Simulation summary

r2SCAN+rVV10 run on Ba4PbCl10 (R-3m) finished: Ba phonon band center = 87 1/cm, Pb phonon band center = 49 1/cm, Cl phonon band center = 144 1/cm
r²SCAN run on trigonal Ca2MgC3O9 (P31c) finished: Ca phonon band center = 211 1/cm, Mg phonon band center = 315 1/cm, C phonon band center = 1020 1/cm, O phonon band center = 513 1/cm
r²SCAN run on trigonal Al2Ga4O9 (P-3c1) finished: Ga phonon band center = 242 1/cm, Al phonon band center = 418 1/cm, O phonon band center = 506 1/cm
r²SCAN run on CdHPO3 (R-3) finished: Cd phonon band center = 121 1/cm, H phonon band center = 1436 1/cm, P phonon band center = 582 1/cm, O phonon band center = 478 1/cm
r²SCAN run on cubic Gd3CCl3 (I4132) finished: average phonon frequency ⟨ω⟩ = 179 1/cm, Debye temperature from the first moment of the phonon density of states = 343 K, maximum phonon gap width Δω_max = 103 1/cm, energy of zero-point lattice vibrations = 33.2 meV per atom, specific heat at constant volume at 298 K = 0.275 J/(g K)
r2SCAN+rVV10 run on monoclinic Ge2SiAs3 (C2/m) finished: Ge phonon band center = 193 1/cm, Si phonon band center = 337 1/cm, As phonon band center = 168 1/cm
r²SCAN run on rhombohedral Zn5Se4S (R3m) finished: Zn phonon band center = 147 1/cm, Se phonon band center = 164 1/cm, S phonon band center = 256 1/cm
r²SCAN run on orthorhombic KSbClF3 (Pbca) finished: K phonon band center = 116 1/cm, Sb phonon band center = 144 1/cm, Cl phonon band center = 120 1/cm, F phonon band center = 278 1/cm
r2SCAN+rVV10 run on α-Bi2O5Se finished: Bi phonon band center = 104 1/cm, Se phonon band center = 250 1/cm, O phonon band center = 378 1/cm
r²SCAN run on monoclinic Ga2Cu2Se3S (C2) finished: Cu phonon band center = 119 1/cm, Ga phonon band center = 175 1/cm, Se phonon band center = 165 1/cm, S phonon band center = 277 1/cm
r2SCAN+U run on rhombohedral PtNiF6 (R-3) finished: Ni phonon band center = 230 1/cm, Pt phonon band center = 199 1/cm, F phonon band center = 347 1/cm
r2SCAN+rVV10 run on ZnIn2TeS3 (P2/m) finished: Zn phonon band center = 142 1/cm, In phonon band center = 119 1/cm, Te phonon band center = 112 1/cm, S phonon band center = 240 1/cm
r2SCAN+rVV10 run on orthorhombic MnSrBaS3 (Pnma) finished: Ba phonon band center = 97 1/cm, Sr phonon band center = 108 1/cm, Mn phonon band center = 171 1/cm, S phonon band center = 210 1/cm
r2SCAN+rVV10 run on monoclinic YSb3S6 (P21/m) finished: Y phonon band center = 145 1/cm, Sb phonon band center = 108 1/cm, S phonon band center = 224 1/cm
r²SCAN run on rhombohedral nickel subselenide finished: Ni phonon band center = 190 1/cm, Se phonon band center = 181 1/cm
r²SCAN run on α-hafnium oxyphosphate finished: Hf phonon band center = 165 1/cm, P phonon band center = 659 1/cm, O phonon band center = 514 1/cm
r²SCAN run on rhombohedral YBO3 (yttrium orthoborate) (R-3c) finished: Y phonon band center = 177 1/cm, B phonon band center = 895 1/cm, O phonon band center = 480 1/cm
r²SCAN run on monoclinic Ga2Ni4La3 (C2/m) finished: La phonon band center = 84 1/cm, Ni phonon band center = 134 1/cm, Ga phonon band center = 150 1/cm
r²SCAN run on ZnMoN2 (P63mc) finished: average phonon frequency ⟨ω⟩ = 405 1/cm, Debye temperature from the first moment of the phonon density of states = 776 K, maximum phonon gap width Δω_max = 121 1/cm, energy of zero-point lattice vibrations = 75.2 meV per atom, specific heat at constant volume at 298 K = 0.378 J/(g K)
r2SCAN+rVV10 run on stibioclaudetite (SbAsO3) (P21/c) finished: Sb phonon band center = 155 1/cm, As phonon band center = 241 1/cm, O phonon band center = 425 1/cm
r²SCAN run on monoclinic LiNb3O8 (lithium triniobate) (P21/c) finished: Li phonon band center = 270 1/cm, Nb phonon band center = 244 1/cm, O phonon band center = 441 1/cm
r²SCAN run on LiAlB2O5 (C2/c) finished: Li phonon band center = 364 1/cm, Al phonon band center = 483 1/cm, B phonon band center = 918 1/cm, O phonon band center = 536 1/cm
r2SCAN+U run on SrMoF7 (P21) finished: Sr phonon band center = 123 1/cm, Mo phonon band center = 292 1/cm, F phonon band center = 311 1/cm
r2SCAN+rVV10 run on 2H-tungsten telluride (P63/mmc) finished: W phonon band center = 148 1/cm, Te phonon band center = 144 1/cm